Crystal, Symmetry, Theory, Unscreened plasma energy of the conduction electrons [eV], "Minimum principal-axis bare plasma energy ħω_p,min [eV]", Lowest bulk plasmon energy [eV], Interband absorption edge [eV], Spectral width of the transmission window above the plasmon [eV], Solar absorptance αs (opaque) [%]
HgH2F3, P21/m, r²SCAN+rVV10, 2.57, 0.07, 2.81, 8.01, 5.20, 66